DFT results

ordered Mg₀.₇₅Zn₀.₂₅S (space group I4̄2m, tetragonal); AK13; ⟨ε_∞⟩ 3.534; orientationally averaged refractive index in the long-wavelength limit 1.880; extraordinary minus ordinary refractive index 0.001
LaLuNSeF (space group C2/m, monoclinic); PBEsol; ⟨ε_∞⟩ 6.094; orientationally averaged refractive index in the long-wavelength limit 2.469
Zn₂SnGe₂O₈ (space group C2/m, monoclinic); PBEsol; ⟨ε_∞⟩ 4.275; orientationally averaged refractive index in the long-wavelength limit 2.068
KGaBr₃ (space group C2/m, monoclinic), fixed RbGaBr₃ cell; PBEsol; ⟨ε_∞⟩ 3.041; orientationally averaged refractive index in the long-wavelength limit 1.744
CsNa2LaI6 (space group R3); r2SCAN+D3(BJ); ⟨ε_∞⟩ 3.232; orientationally averaged refractive index in the long-wavelength limit 1.798; extraordinary minus ordinary refractive index -0.003
Mg2ZnS2Se (space group Cmc21); r2SCAN; ⟨ε_∞⟩ 4.441; orientationally averaged refractive index in the long-wavelength limit 2.107
cesium iodate (space group R3m, rhombohedral); PBEsol; ⟨ε_∞⟩ 3.699; orientationally averaged refractive index in the long-wavelength limit 1.923; extraordinary minus ordinary refractive index -0.134
YTl2BiSe4 (space group P2/m); r2SCAN; ⟨ε_∞⟩ 10.47; orientationally averaged refractive index in the long-wavelength limit 3.235
NaBaAgSnTe₃S (space group P1, triclinic); PBEsol (remark: doubtful); ⟨ε_∞⟩ 8.949; orientationally averaged refractive index in the long-wavelength limit 2.992
elpasolite Cs₂NaInBr₆; PBEsol; ⟨ε_∞⟩ 3.423; orientationally averaged refractive index in the long-wavelength limit 1.850; extraordinary minus ordinary refractive index 0.000
FrBrCl (space group C2/m, monoclinic), under an applied pressure of 4 GPa; AK13; ⟨ε_∞⟩ 3.439; orientationally averaged refractive index in the long-wavelength limit 1.855
Cd₃Mg₃S₂Se₄ (space group P3m1, trigonal); PBEsol (remark: doubtful); ⟨ε_∞⟩ 5.690; orientationally averaged refractive index in the long-wavelength limit 2.385
Cu₂CdSiS₄ (space group Pmn2₁, orthorhombic), -1.5% strain applied along the [010] axis; PBEsol (remark: doubtful); ⟨ε_∞⟩ 7.845; orientationally averaged refractive index in the long-wavelength limit 2.801
ordered Sc₂Se₂Te₀.₅S₀.₅ (space group C2/m, monoclinic); PBEsol (remark: doubtful); ⟨ε_∞⟩ 11.41; orientationally averaged refractive index in the long-wavelength limit 3.379
RbZnAs (space group P6₃/mmc, hexagonal), fixed KZnAs cell; PBEsol (remark: doubtful); ⟨ε_∞⟩ 12.29; orientationally averaged refractive index in the long-wavelength limit 3.505
KSr₂O₆I (space group R3̄, rhombohedral), +1.5% biaxial strain parallel to (112̄0); r2SCAN+D3(BJ) (remark: doubtful: the cells may differ in a second way, such as a distortion that only some of them made, so their differences needn't come from the stated change); ⟨ε_∞⟩ 3.068